Computed values

formula & symmetry & case & method & result \\
\hline
SrAu2Sn2 & P4/nmm, No. 129 & r2SCAN-optimized geometry & PBEsol & ρ₀λ product along a (constant mean free path approximation) 13.4 ×10⁻¹⁶ Ω m²; ρ₀λ product along c (constant mean free path approximation) 23.3 ×10⁻¹⁶ Ω m²; ρ×λ figure of merit (constant mean free path, from the isotropic average of the conductivity tensor) 15.6 ×10⁻¹⁶ Ω m² \\
CaPdSn2 & Cmcm, No. 63 & r²SCAN meta-GGA geometry, axes labelled b, c, a from longest to shortest & HSE06 & ρ₀λ product along a (constant mean free path approximation) 20.1 ×10⁻¹⁶ Ω m²; (ρ₀λ)_b, constant mean free path 18.4 ×10⁻¹⁶ Ω m²; ρ₀λ product along c (constant mean free path approximation) 15.3 ×10⁻¹⁶ Ω m²; ρ×λ figure of merit (constant mean free path, from the isotropic average of the conductivity tensor) 17.7 ×10⁻¹⁶ Ω m² \\